Calculations on a (100)-oriented film of YZrGe (slab thickness of about 8 Å, indexed in the ordered cell, Y atoms nearest the surface replaced with La) with HSE06 yield a calculated band gap of 0.00 eV.

With PBEsol, we obtain for the (101) surface of Sr4SnP in P4/mmm (8.7 Å film) a work function of 1.98 eV.

With MS-B86bl, we obtain for hafnium replacing scandium (Hf_Sc) in ScIn in P4/mmm (on 1 of 16 sublattice sites) a density of states within about 0.4 eV of the Fermi level of 0.836 states/eV per atom.

With TASK, we obtain for a (010)-oriented surface of Pb3SSe2 in P2_1/m (slab thickness = 6.4 Å) a calculated smallest direct gap of 1.770 eV.

Calculations on V3Cr5 in P4/mmm with r²SCAN yield a lattice constant a of 2.873 Å, a lattice constant c of 11.56 Å, a density of 7.181 g/cm³, a mean distance to the nearest neighbour of 2.470 Å and a shortest distance between two atoms of 2.443 Å.

Calculations on a (010)-oriented surface of WMoGeSi3 in Cmcm (slab thickness = 4.0 Å) with HSE06 yield a work function of 4.62 eV.

Calculations on a (100)-oriented surface of BaAu2BiSb in P4/nmm (slab thickness = 9.9 Å) with LDA yield a work function of 3.79 eV.

Calculations on a (10-10)-oriented surface of NbMo2 in P-3m1 (slab thickness = 15.5 Å) with mBEEF yield a density of states within about 0.2 eV of the Fermi level of 0.660 states/eV per atom.

With PET-OMat-S (machine-learned potential), we obtain for HfSb2 in I4/mcm a formation energy of -0.37 eV per atom.

With HISS, we obtain for a two-dimensional crystal of TiV2Se6 in C2/m (2-layer slab) (remark: doubtful: this k-mesh is coarse for a metal) a work function of 6.21 eV.

With LDA, we obtain for a sheet of HfW2O8 in P-3m1 (3 layers) a calculated smallest direct gap of 3.662 eV.

With PET-OMat-S (machine-learned potential), we obtain for Hf2Nb2CN2 in Imm2 (remark: without LO-TO splitting) a highest zone-center phonon of 598 cm⁻¹.

Calculations on Hf2ZrIrAu2Al3 in Amm2 with MACE-MPA-0 (machine-learned potential) yield a shear modulus (Hill average) of 57.37 GPa, a Young's modulus (Hill average) of 152.3 GPa, a Poisson's ratio (Hill average) of 0.328, a longitudinal speed of sound in a polycrystal of 4.438 km/s, a transverse speed of sound in a polycrystal of 2.248 km/s and an elastic Debye temperature of 285.6 K.

With LDA, we obtain for a (010)-oriented surface of MgHgZnS3 in Imm2 (slab thickness = 8.0 Å) an electron affinity of 4.57 eV.

Calculations on ZrCu4Zn in F-43m with LDA yield a density of states within about 0.4 eV of the Fermi level of 0.350 states/eV per atom.

With HSE06, we obtain for Zr3Co4Ge2Si2 in Immm a density of states within about 0.4 eV of the Fermi level of 0.392 states/eV per atom.

Calculations on Ta2CN in P-6m2 with r²SCAN yield a lattice constant a of 2.994 Å and a lattice constant c of 5.744 Å.

With HSE06, we obtain for chromium replacing tungsten (Cr_W) in WIrO4 in Cmmm (on 1 of 4 sublattice sites) a net spin moment of the cell of 1.32 μB and a largest spin moment on one atom of 2.842 μB.

Calculations on a (100)-oriented surface of Na2TlPS4 in I-42m (slab thickness = 14.1 Å) with HSE06 yield an electron affinity of 2.96 eV.

With PET-OMat-S (machine-learned potential), we obtain for silicon replacing selenium (Si_Se) in 1T-VSe2 (on 1 of 18 sublattice sites) (remark: doubtful: it includes the strain energy of another functional's geometry) a substitution energy of 2.30 eV.

Calculations on CrRu3 in P-6m2 with r²SCAN yield a density of states within about 0.4 eV of the Fermi level of 1.009 states/eV per atom.

Calculations on BaIn3Bi2 in C2/m with PBEsol yield a formation energy of -0.32 eV per atom.

Calculations on a (010)-oriented surface of BaScCuSe3 in P2_1/m (slab thickness = 4.0 Å) with PET-MAD-S 1.6 (machine-learned potential) yield a surface energy of 0.49 J/m².

Calculations on a (110)-oriented surface of FeCoNi4 in Pmm2 (slab thickness = 8.0 Å) with PET-OMat-S (machine-learned potential) yield a surface energy of 2.06 J/m².

Calculations on rhenium replacing niobium (Re_Nb) in anti-NiAs-type NbN (on 1 of 18 sublattice sites) with PBEsol yield a density of states within about 0.4 eV of the Fermi level of 0.205 states/eV per atom.

Calculations on FeCoPt3Ni4 in Cm with PBEsol yield a formation energy of -0.11 eV per atom.

With r²SCAN, we obtain for Zr substituting for Yb in YbPdTl in P31m (1 in 9) a lattice constant a of 7.782 Å, a lattice constant c of 3.791 Å, a mean distance from the doped site to its 11 nearest neighbours of 3.104 Å and a change in volume per atom of -1.460 %.

Calculations on In substituting for Ca in CaScAuSe3 in P21/m (1 in 4) with OFR2 (remark: doubtful: it includes the strain energy of another functional's geometry) yield a substitution energy of 3.52 eV.

With TM, we obtain for a neutral scandium vacancy (V_Sc) in Sc4CdZnO8 in F-43m (28 atoms/cell) a calculated widest gap near the Fermi level of 2.499 eV and a calculated gap between filled and empty levels of 0.000 eV.

With PET-OMat-S (machine-learned potential), we obtain for a neutral magnesium vacancy (V_Mg) in MgPb2Se3 in P-3m1 (48-atom cell, chemical potentials of the pure elements) a formation energy of 2.88 eV.

Experimentally, Cr23C6 (Fm-3m) has a formation enthalpy of -328.44 kJ/mol (298 K). Calculations on Cr23C6 in Fm-3m with PBEsol yield a formation energy of -0.14 eV per atom.

Calculations on a (11-20)-oriented surface of BaSr2Ca4 in P3m1 (slab thickness = 10.0 Å) with AM05 yield a work function of 1.08 eV.